Calculated properties

| Compound | Space group | Method | Mean atomic volume [A^3/atom] |
|---|---|---|---|
| Ni3Ga7 | Im-3m | GGA-PBEsol | 14.5 |
| HfSnO4 | Cmmm | r²SCAN | 12.3 |